Calculated properties

A surface O atom (bonded to Si, and to Al of the adsorbate; 2.2 Å below the adsorbate-free surface's top heavy atom) beside reacted AlMe3 (split into C2H6Al (on O) and CH3 (on Si)) on amorphous SiO2 with 4.1 OH per nm² (coverage 0.69 per nm²) was studied in r2SCAN+rVV10 (remark: one small patch, and a learned potential made the glass; the surface is metastable, as it has a lower form; other products may be lower), where its bond length d(O-Si) equals 1.58 Å and its substrate–adsorbate bond distance d(O–Al) equals 1.75 Å.